Calculated properties

SrNi3Ga2 (space group Cmmm), spin-orbit: if heavy by linear response in r2SCAN => λ 0.46
BaPdIn2 (space group Cmcm) by r2SCAN+rVV10, for the best-conducting or the mean polarisation => energy ħω_pl of the lowest plasma resonance (highest-conductivity or mean polarisation) 10.61 eV
cubic CaMgZn4 (space group F-43m, no. 216) by r2SCAN meta-GGA => modulus of rigidity 21 GPa, tensile modulus 57 GPa
(001) monoclinic NbSbO5 surface (space group C2/c, no. 15) by r2SCAN+rVV10 => surface energy per unit area 1.22 J/m^2